Computed values

orthorhombic ScAgInSn (Pmmm), (010) surface, top layer half a plane of AgSn, then ScIn | r2SCAN | surface formation energy: 1.07 J/m2
cubic Ca6TaO8 (Fm-3m), (111) surface, top layer half a plane of Ca, then O | r2SCAN | surface formation energy: 0.71 J/m2
Mg2Pd3Cu (P-3m1), (0001) surface, ending in half a plane of Pd over Mg | r2SCAN | surface formation energy: 1.45 J/m2
DyNi2Ge2 (I4/mmm), (101) surface, ending in half a plane of Dy over Ni | r2SCAN | surface formation energy: 1.60 J/m2
wurtzite aluminum antimonide, (11-20) surface, top layer AlSb, then AlSb | r²SCAN+rVV10 | surface formation energy: 0.69 J/m2
C4H3KN2O4 (C2/c), (010) surface, ending in O over H | r²SCAN+rVV10 | surface formation energy: 0.17 J/m2
orthorhombic manganese tetraboride (Pnnm), (101) surface, top layer B, then B and Mn | r2SCAN | surface formation energy: 2.06 J/m2
hexagonal Laves phase HfFe2, (10-10) surface, top layer Hf2Fe, then 2 Fe | r2SCAN | surface formation energy: 2.52 J/m2
orthorhombic TmCoSn (Pnma), (100) surface, top layer Tm, then Co | r2SCAN | surface formation energy: 1.46 J/m2
monoclinic BaBi2O4 (C2/m), (100) surface, top layer Bi, then O | r²SCAN+rVV10 | surface formation energy: 0.18 J/m2
NiAs-type titanium monoantimonide (P63/mmc), (10-10) surface, top layer Sb, then 2 Ti | r2SCAN | surface formation energy: 1.11 J/m2
orthorhombic TcAl6 (Cmcm), (110) surface, top layer Al, then 2 Al | r2SCAN | surface formation energy: 1.38 J/m2
monoclinic BaLaBS4 (P21/m), (10-1) surface, top layer B, then S | r2SCAN | surface formation energy: 0.43 J/m2
triclinic C4H14MnN8O6 (P-1), (010) surface, top layer O (out of HO), then H (out of HO) and H | r²SCAN+rVV10 | surface formation energy: 0.22 J/m2
La2MgO4 (Cmce), (010) surface, ending in O over La | r2SCAN | surface formation energy: 1.15 J/m2
tetragonal Ag2InGaTe4 (I-42m), (001) surface, top layer half a plane of Ag, then 2 Te | r²SCAN+rVV10 | surface formation energy: 0.35 J/m2
C7H12Li2O11S (P-1), (001) surface, ending in 2 H over half a plane of H and 2 O | r²SCAN+rVV10 | surface formation energy: 0.29 J/m2
DyCoIn5 (P4/mmm), (112) surface, ending in 2 In over DyCoIn | r2SCAN | surface formation energy: 0.90 J/m2
Zr(SO4)2 (Pnma), (001) surface, ending in half a plane of O over O, SO2, O, Zr, S, O, 2 O, 2 O, O, S, Zr, O, SO2, O and 2 O | r2SCAN | surface formation energy: 0.31 J/m2
hexagonal La3CuSiS7 (P63), (11-20) surface, top layer La, then LaS | r2SCAN | surface formation energy: 0.90 J/m2
triclinic Hf7TiO16 (P-1), (111) surface, top layer 4 O, then 4 O and 4 O | r2SCAN | surface formation energy: 1.19 J/m2
tetragonal BaMn2Bi2 (I4/mmm), (001) surface, top layer half a plane of Ba, then Bi | r²SCAN+rVV10 | surface formation energy: 0.60 J/m2
orthorhombic Sc3Co2Ge3 (Cmcm), (100) surface, top layer Sc3Co2Ge3, then Sc3Co2Ge3 | r2SCAN | surface formation energy: 1.86 J/m2
hexagonal EuAuSb (P63/mmc), (0001) surface, top layer half a plane of Eu, then AuSb | r²SCAN+rVV10 | surface formation energy: 1.00 J/m2